DFT results

crystal  space group  case  functional  shortest distance between the two As atoms [Å]
Nb3Mo9S6As2Se16  Cm  far pair  r2SCAN+D3(BJ)  6.582
Mg2Cd2Zn4AsTe7  P1  close pair  r2SCAN meta-GGA  4.074
Mn8Al7As  I4/mmm  close pair  r2SCAN meta-GGA  3.345
Pt9Ge5As  Cmcm  far pair  r2SCAN meta-GGA  6.495